First-principles data

Pb2CdSnSe4 (space group R-3m) by BEEF-vdW -> cell volume per atom 28.7 Å^3/atom
GdSH (space group P4/nmm) by DFT (r2SCAN) -> cell volume per atom 15.9 Å^3/atom